First-principles data

## pristine Ru(0001), reaction Ru(tmm)(CO)3 → C7H5O3Ru* + H* (by C-H scission; Ru(tmm)(CO)3 = tricarbonyl(trimethylenemethane)ruthenium) at a full inhibitor layer of CF3COOH (bound by CF3COOH → C2O2F3* + ½ H2; 6.3 per nm²), less one molecule per cell,, 1.57 nm² cell, gas at 10 Pa
transition-state theory on r2SCAN+rVV10 results
remark: not checked against measurements; from a constrained structure, not a true saddle; the inhibitors move aside, over an unknown barrier; the top may be a constrained point on the way into the layer; with estimated vibrations
common logarithm of the net per-site reaction rate in s⁻¹ at 150 °C, competition from other reactions ignored: -21.7
common logarithm of the net per-site reaction rate in s⁻¹ at 250 °C, competition from other reactions ignored: -17.9
common logarithm of the net per-site reaction rate in s⁻¹ at 350 °C, competition from other reactions ignored: -15.2

## amorphous Si3N4 with 4.3 NH2 and 4.3 NH per nm², reaction N-H* + Mo(NMe2)4 → N-Mo(NMe2)3* + HNMe2 (Mo(NMe2)4 = tetrakis(dimethylamido)molybdenum) at a full inhibitor layer of acetylacetone (enol) (bound by Hacac + NH2* → C5H7O2* + NH3; 3.4 per nm²), less one molecule per cell,, 1.16 nm² cell, gas at 10 Pa
transition-state theory on optB88-vdW//r2SCAN+rVV10 results
remark: not checked against measurements; its edge-sharing tetrahedra may be unusually reactive; its electronic state is in doubt; one patch of a glass that a learned potential made; the slab has a lower form; with estimated vibrations
log10 of the reverse rate constant in s⁻¹ at 250 °C: 3.1

## hydroxyl-covered (0001) plane of α-phase Al2O3 with 15.3 × 10¹⁴ bridging OH groups per cm², ordered monolayer of the silanetriol C18H40O3Si (O-H* + R-Si(OH)3 → O-Si(OH)2R* + H2O, R = octadecyl), 5.11 molecules per nm², 1 per cell
optB88-vdW on rev-vdW-DF2 geometries results
remark: not checked against measurements; the silanes aren't cross-linked
grafting energy per molecule from the vapour onto the ungrafted surface (favourable when negative): -2.02 eV

## monoclinic (P21/c) Hf0.5Zr0.5O2 with Ce on 6.25% of the cation sites, clamped to the polar phase's (111) plane at +1% biaxial strain, in its own lowest orientation, one quasi-random Hf15Zr15Ce2O64 cell
DFT (LDA) results
remark: not checked against measurements
mean static relative permittivity at constant strain: 20.7
static relative permittivity perpendicular to the film plane, strain held fixed, long axis inclined about 55° and twofold axis about 55° to the normal, the normal within the obtuse monoclinic angle: 21.7
⟨ε∞⟩: 5.50
smallest eigenvalue of the static εr tensor at zero strain change: 18.5
intermediate principal static κ at fixed strain: 21.0
highest principal static k value at fixed strain: 22.6

## diamond-cubic Ge, substitutional Cu dopant, net spin 2 μB at charge -1 and 1 μB at charge -2
DD-r2SCAN results
remark: the spin is unsure; depends on the cell's size; such values missed their lab check
relaxation energy in charge state -1, from the equilibrium geometry of charge state -2: 0.04 eV
HR factor, q = -1, starting at the q = -2 geometry: 4.4
accepting-mode phonon energy ħΩ for charge state -1, along the -1/-2 configuration coordinate: 8 meV
relaxation energy in charge state -2, from the equilibrium geometry of charge state -1: 0.05 eV
HR factor, q = -2, starting at the q = -1 geometry: 4.6
accepting-mode phonon energy ħΩ for charge state -2, along the -1/-2 configuration coordinate: 11 meV

## electron-attachment-induced CHF loss from gas-phase CH2FCHF giving CH2F⁻, parent molecule: 1,2-difluoroethyl radical
ωB97M-V//ωB97X-D3(BJ) results
remark: not checked against measurements
thermochemical onset at 0 K: 3.52 eV

## Cu–Se pair (neutral atoms, isolated), lowest electronic state found, positive if the Se end is positive
scalar-relativistic r2SCAN results
dipole moment at a separation of 0.6 Å: 0.09 D
dipole moment at a separation of 0.7 Å: 0.53 D
dipole moment at a separation of 0.8 Å: 0.86 D
dipole moment at a separation of 0.9 Å: 0.23 D
dipole moment at a separation of 1 Å: -0.36 D
dipole moment at a separation of 1.1 Å: -1.00 D

## La substituting for Hf at the 180° domain wall on (100) in ferroelectric orthorhombic (Pca2_1) HfO2, with the tetragonal pattern reversed and the polar layers in register, charge -1, defect at (0, 0, 0) of the non-polar parent's cell, one defect per 51 Å² of wall, wall moving with oxygen crossing the cation plane
r2SCAN+rVV10 results
remark: not checked against measurements
DW migration barrier, defect-free, same wall area: 0.097 eV

## amorphous HfO2 with 6.7 OH per nm², CF3C2H4SH adsorbed, 1.19 nm² cell
r2SCAN+rVV10 results
remark: one patch of a glass that a learned potential made
change in the cell's dipole moment on adsorption (positive if its positive end points outward): 0.16 e Å
zero-point energy correction to the adsorption energy: 0.05 eV
adsorption entropy ΔS_ads at 250 °C and 1 bar, harmonic approximation: -203 J/(mol K)

## polar orthorhombic (Pca21) HfO2 with Ti on 9.38% of the cation sites, stress-free, one quasi-random Hf29Ti3O64 cell
r2SCAN+rVV10 results
mean static relative permittivity at constant strain: 24.6
clamped static relative permittivity along a (long axis): 21.0
static dielectric tensor component ε22 at constant strain: 26.5
ε33^S (static, polar axis c): 26.3

## α-In2Se3/α-In2Se3 bilayer (top layer fourfold side up, bottom layer fourfold side down) undergoing interlayer translation from AbBcA BaCcB to AbBcA CbAaC, under a vertical pressure of 4 GPa, sites lettered from the bottom, anions in capitals
r2SCAN+rVV10 results
remark: not checked against measurements; a layer's own planes slip at some shifts, so it may keep its form only by symmetry
a (fixed at the monolayer value): 4.028 Å
change in the vacuum-to-vacuum electric potential difference, top minus bottom: -93.7 mV
2D switchable OOP polarization (half the absolute change in dipole moment per area): 0.415 pC/m

## GaInZnO4 [R3m, no. 160], Mn-for-In substitution
DFT-HSE06 results
remark: this charge state isn't settled
minimum Mn–O interatomic distance in charge state +1: 1.95 Å
Mn displacement from the ideal lattice site, charge state +1: 0.01 Å
minimum Mn–O interatomic distance in charge state 0: 1.99 Å
Mn displacement from the ideal lattice site, charge state 0: 0.01 Å
minimum Mn–O interatomic distance in charge state -1: 2.21 Å
Mn displacement from the ideal lattice site, charge state -1: 0.02 Å

## diamond cubic Si, substitutional Re dopant, charge +1, spin 1, about Td symmetry, nucleus: Si with 3 Si at 2.37 Å and 1 Re at 2.41 Å, 2.41 Å from the atom with the most spin, mean of 4 alike
DD-PBE0 on HSE06 geometries results
atomic spin population (Voronoi partitioning): 0.012 electrons

## low-cristobalite SiO2 (101) facet terminated by single silanols at 4.9/nm², N atom (in C5H15N2Si; bonded to 2 C and Si) of the adsorbed product of the step O-H* + SiMe2(NMe2)2 → O-SiMe(NMe2)2* + CH4, coverage 0.61 per nm²
r2SCAN ΔSCF on r2SCAN+rVV10 geometries results
remark: not checked against measurements; the product may have lower forms
N 1s core-electron binding energy shift (ΔCEBE) from N with 2 C and one Si as bonded neighbors in an isolated Me2Si(NMe2)2 molecule: 0.33 eV
initial-state component of the N 1s chemical shift with respect to N with one Si and 2 C neighbours in bis(dimethylamino)dimethylsilane vapour: 0.83 eV
final-state (FS) component of the N 1s core-electron binding energy shift from N coordinated by 2 C and one Si in gas-phase bis(dimethylamino)dimethylsilane (BDMADMS): -0.50 eV

## Zn-doped tetragonal (P42/nmc) HfO2 with Zn on 9.38% of cation sites and compensating vacancies on 4.69% of O sites, stress-free, one quasi-random Hf29Zn3O61 cell
DFT-r2SCAN results
remark: the same calculation in r2SCAN+rVV10 missed its lab check; the tetragonal cell is distorted, and is tetragonal only on average
energy relative to the polar orthorhombic Pca2_1 phase: -29.5 meV per formula unit

## rutile GeO2 [P42/mnm, no. 136], Si in an interstitial position
DFT-HSE06 results
minimum Si–O interatomic distance in charge state +4: 1.60 Å
minimum Si–O interatomic distance in charge state +2: 1.65 Å

## CH on S's site in free-standing monolayer 1T-SnS2
DFT-HSE06 results
remark: not checked against measurements
formation energy when neutral (from graphite, H2 gas and α-S): 3.56 eV

## MoN adsorbed on Mo(110)
r2SCAN+rVV10//rev-vdW-DF2 results
remark: the same calculation in rev-vdW-DF2 missed its lab check
formation energy with Mo(s), NH3(g) and H2(g) as reference states: 0.22 eV

## SrPtSn [Pnma], r2SCAN structure, axes b < a < c
DFT-PBEsol results
ballistic-limit conductance per cross-sectional area, current crossing the (001) plane: 0.315 ×10¹⁵ S/m²
ballistic-limit conductance per cross-sectional area, current crossing the (100) plane: 0.261 ×10¹⁵ S/m²
ballistic-limit conductance per cross-sectional area, current crossing the (010) plane: 0.350 ×10¹⁵ S/m²
ballistic-limit conductance per cross-sectional area, current crossing the (110) plane: 0.330 ×10¹⁵ S/m²
ballistic-limit conductance per cross-sectional area, current crossing the (101) plane: 0.303 ×10¹⁵ S/m²
ballistic-limit conductance per cross-sectional area, current crossing the (011) plane: 0.354 ×10¹⁵ S/m²

## electron-impact cracking of MoOClI gas to MoClI⁺ + O + 2e⁻
r2SCAN-D4//ωB97X-D3(BJ) results
remark: not checked against measurements
thermochemical onset at 0 K: 14.97 eV

## PdLi3 [Fm-3m, no. 225], r2SCAN structure
r2SCAN + SOC results
ρλ at constant λ: 13.2 ×10⁻¹⁶ Ω m²

## the aqueous cleavage of the Si-Ge bond of Si(GeH3)2(OH)-GeH3 (a cluster model of SiGe) by water, 3 further explicit waters, in pure water, associative path
ωB97M-V/SMD//B3LYP-D4 results
remark: this method missed its lab check
ΔG of the product complex vs. separated reactants (25 °C): -60.7 kJ mol⁻¹

## cubic BN, Be-for-B substitution
r2SCAN with HSE06 band edges + a polaron self-interaction correction results
remark: may be too deep; the host's gap may be too narrow; this method missed its lab check
ε(0/-) − Ev: 0.62 eV
Ec − ε(0/-): 5.17 eV
observed: BN (cubic (zincblende), F-43m): defect level above the valence band = 0.23 eV (single crystal, for Be, acceptor, activation energy from electrical properties); BN (zinc blende, F-43m): defect level above the valence band = 0.3 eV (for Be, acceptor, activation energy, electrical measurements)

## O-vacancy defect near the interface between SiO2 and Si(001), 5.9 Å into the amorphous SiO2 from interface 1, total charge 0, reaction: Si-Si + HF → Si-F + H-Si
r2SCAN+rVV10 + transition-state theory with a kT/h prefactor results
remark: one path at one site in one model; not checked against measurements
log₁₀ of the forward reaction rate (s⁻¹) including zero-point energy at 125 °C: 6.3
log₁₀ of the forward reaction rate (s⁻¹) including zero-point energy at 400 °C: 9.3
base-10 logarithm of the reverse rate constant (s⁻¹) including zero-point energy at 125 °C: -18.6
base-10 logarithm of the reverse rate constant (s⁻¹) including zero-point energy at 400 °C: -5.5